Computed values

compound	symmetry	system	theory	result
Fe8Li3ZnGe4	I4/mmm	-	PBEsol+SOC	N(E) within ~0.4 eV of E_F 0.896 states/eV per atom; highest spin moment of any atom 1.815 μ_B; maximum on-site orbital magnetic moment (absolute value) 0.044 μ_B
MnCo3Al2	P-3m1	+1.5% uniaxial deformation along [0001]	PBEsol	N(E) within ~0.4 eV of E_F 0.622 states/eV per atom; spin polarization P close to the Fermi level 54.16 %; highest spin moment of any atom 2.699 μ_B; E(ε) − E(0) 2.798 meV per atom; uniaxial stress σ (positive in tension) 5.255 GPa